{"compound": "Au grown on Pd(100) at 400 K with a deposition rate of 2 ML/s", "method": "VASP (PBE)", "terrace migration energy Em [eV]": 0.601, "migration barrier over a descending step [eV]": 0.497, "log₁₀(N_isl/cm⁻²)": 12.64, "share of the seed surface remaining bare after 1 ML of growth [%]": 3.37, "fraction exchanged into the seed [%]": 0.1}
{"compound": "Pd grown at 0.05 ML/s on Pd(100) held at 480 K", "method": "VASP (PBE)", "terrace migration energy Em [eV]": 0.737, "log₁₀(N_isl/cm⁻²)": 12.12, "share of the seed surface remaining bare after 1 ML of growth [%]": 20.8, "fraction exchanged into the seed [%]": 0.0}
{"compound": "Cu grown at 0.3 ML/s on Cu(100) held at 355 K", "method": "VASP (PBE)", "terrace migration energy Em [eV]": 0.547, "log₁₀(N_isl/cm⁻²)": 12.66, "share of the seed surface remaining bare after 1 ML of growth [%]": 28.6, "fraction exchanged into the seed [%]": 0.0}
{"compound": "Cu grown on Pd(100) at 370 K with a deposition rate of 0.001 ML/s", "method": "PBE", "terrace migration energy Em [eV]": 0.674, "migration barrier over a descending step [eV]": 0.503}
{"compound": "Ag on Pd(100) at +2% strain, at 315 K and 2 ML/s", "method": "VASP (PBE)", "terrace migration energy Em [eV]": 0.507, "migration barrier over a descending step [eV]": 0.491, "log₁₀(N_isl/cm⁻²)": 12.94, "share of the seed surface remaining bare after 1 ML of growth [%]": 17.8, "fraction exchanged into the seed [%]": 0.0}
{"compound": "Ag deposited on −2%-strained Ag(100) at 260 K and 0.5 ML/s", "method": "PBE", "terrace migration energy Em [eV]": 0.412, "migration barrier over a descending step [eV]": 0.512}
{"compound": "Rh on Rh(100), at 620 K and 0.1 ML/s", "method": "VASP (PBE)", "terrace migration energy Em [eV]": 0.800, "migration barrier over a descending step [eV]": 1.03, "log₁₀(N_isl/cm⁻²)": 12.00, "share of the seed surface remaining bare after 1 ML of growth [%]": 26.2, "fraction exchanged into the seed [%]": 0.0}
{"compound": "Pd on Rh(100), at 412 K and 0.02 ML/s", "method": "PBE", "terrace migration energy Em [eV]": 0.725}
{"compound": "Cu grown on Rh(100) at 410 K with a deposition rate of 0.05 ML/s", "method": "VASP (PBE)", "terrace migration energy Em [eV]": 0.561, "migration barrier over a descending step [eV]": 0.402, "log₁₀(N_isl/cm⁻²)": 11.93, "share of the seed surface remaining bare after 1 ML of growth [%]": 8.27, "fraction exchanged into the seed [%]": 0.0}